amorphous InGaZnO4 (cooled at 3 K/ps), Zn atom (bonded to 4 O at 1.95 to 2.00 Å), defect-free, quenched sample 4 by r2SCAN with semicore states (remark: such values missed their lab check; a learned potential made the glass) -> ⁶⁷Zn quadrupole coupling constant (C_Q) 10.5 MHz
a-GaZnO (Ga:Zn = 1:2), Zn atom (bonded to 4 O; 2.91 Å from the defect) at an O vacancy holding one H (charge -1; as H on metal; the missing O was bonded to 2 Ga and 2 Zn; nearest metals Ga at 1.8 Å, Zn at 2.6 Å, Zn at 2.8 Å, Zn at 3.3 Å and Zn at 3.4 Å) by DFT (r2SCAN) (remark: such values missed their lab check; a learned potential made the glass; metals trap two of the electrons, and in HSE06 such forms are almost never as stable as charge +1; includes a lasting rearrangement of the glass) -> ⁶⁷Zn quadrupole coupling constant (C_Q) 22.2 MHz, quadrupolar asymmetry 0.55